Q: What does DFT (PBEsol) give for tetragonal Hf3Tc2Pd in P4/mmm?
A: The shear modulus of elasticity is 83 GPa and the elastic modulus (E) is 216 GPa.

Q: What does DFT (r2SCAN) give for the (001) face of monoclinic Sc8As4Se3 in C2/m (remark: on the Sc4As3 side of (001), with the saddle 0.06 eV below the gas)?
A: The dissociative adsorption barrier of gas-phase NH3 (r2SCAN) is 0.00 eV.

Q: What does DFT (r2SCAN) give for the (01-15) face of rhombohedral Mn2Fe4GeSi in R-3m?
A: The surface energy γ is 2.04 J/m^2.

Q: What does G0W0 from r²SCAN (with r²SCAN's spin-orbit coupling added) give for monoclinic Ga2S3 in Cc?
A: The theoretical smallest direct gap from G0W0 with spin-orbit coupling is 3.38 eV and the theoretical energy of the minimum direct gap above Eg in G₀W₀ with SO coupling is 0.00 eV.

Task: estimate the DFT (r2SCAN) result for the C self-interstitial in monoclinic Zr8C4O3 in C2/m (remark: with one O atom pushed out of its site, with the framework broken).
Answer: binding energy for single-C insertion 2.20 eV

Q: What does r²SCAN+rVV10 give for the (101) face of tetragonal TiCuGa2 in P4/mmm?
A: The electron work function is 4.34 eV.

Q: What does DD-RSH-CAM with spin-orbit coupling give for trigonal Mg5CdS6 in P31m?
A: The theoretical bandgap is 5.04 eV.

Task: estimate the DFT (r2SCAN) result for orthorhombic La4Au3Ge in Pmm2.
Answer: heat of formation -0.89 eV atom⁻¹

Task: estimate the a search for surface states (r²SCAN+rVV10) result for Tl2HgSnTe4 in I-42m (remark: may differ on a face or cut of like energy; a narrow gap among heavy atoms, without spin-orbit coupling).
Answer: theoretical energy depth to which empty surface states extend into the bandgap 0.00 eV, theoretical extent of occupied surface states into the band gap 0.00 eV and theoretical total extent of surface states into the band gap 0.00 eV

Task: estimate the r²SCAN+rVV10 result for tetragonal K2HgSnTe4 in I-42m.
Answer: D_calc 5.58 g/cm³, energy above the lowest-energy combination of other phases -24 meV atom⁻¹ and cohesive energy Ec 2.70 eV atom⁻¹

Q: What does hybrid DFT (HSE06) give for monoclinic LiAg3Pt2O6 in C2/m?
A: The theoretical bandgap is 2.28 eV.

Task: estimate the r²SCAN+rVV10 result for orthorhombic Na2LiAlP2 in Ibam.
Answer: shear modulus of elasticity 29 GPa and elastic modulus (E) 71 GPa

Q: What does r²SCAN+U+rVV10 give for CuMg5O6 in C2/m?
A: The highest magnetic moment on any atom is 0.71 μB, the net magnetization is 0.00 T and the min(E_non-FM) − EFM is -3 meV per magnetic atom.

Task: estimate the r²SCAN+rVV10 result for interstitial Zn in HgCd4Te5 in R3m (remark: with one Hg atom pushed out of its site, may include the filling of a band).
Answer: insertion voltage V_ins (one Zn atom added) -0.44 V

Q: What does hybrid DFT (HSE06) give for tetragonal Sr3Zr2O7 in I4/mmm?
A: The heat of formation is -3.28 eV atom⁻¹.

Task: estimate the DFT (r2SCAN) result for Ta2NbS6 in C2/m.
Answer: D_calc 5.68 g/cm³, energy above the lowest-energy combination of other phases 20 meV atom⁻¹, cohesive energy Ec 5.64 eV atom⁻¹ and total density of states (TDOS) at EF 0.34 per eV per atom

Task: estimate the DFT (r2SCAN) result for the (114) face of tetragonal Mn3Co4Al in I4/mmm.
Answer: electron work function 4.52 eV

Task: estimate the hybrid DFT (HSE06) result for tetragonal BaLa2ZnO5 in I4/mcm.
Answer: theoretical minimum direct energy gap 4.94 eV, D_calc 6.76 g/cm³ and energy above the lowest-energy combination of other phases 11 meV atom⁻¹

Q: What does r²SCANh give for triclinic Ca7GaMo8O32 in P1?
A: The D_calc is 4.38 g/cm³ and the energy above the lowest-energy combination of other phases is 52 meV atom⁻¹.

Task: estimate the r²SCAN+rVV10 result for Sc2Te3 in P3m1.
Answer: theoretical bandgap 0.61 eV

Task: estimate the G0W0 with spin-orbit coupling result for InSbSe in Pbam.
Answer: theoretical bandgap 1.16 eV

Task: estimate the DFT (r2SCAN) result for monoclinic sodium zirconate in C2/c.
Answer: average volume per atom 12.0 Å^3/atom

Q: What does DFT (r2SCAN) give for the (100) surface of YRh2Sn in I4/mmm?
A: The surface energy γ is 1.21 J/m^2.

Q: What does derived from HSE06, and from the study of self-trapping (r²SCAN+rVV10, with the carrier's self-interaction removed), with any spin-orbit correction give for monoclinic (NH3OH)2C4O4N10·H2O in P21?
A: The theoretical bandgap with any SOC correction, minus the depth of the hole polaron level is 2.18 eV.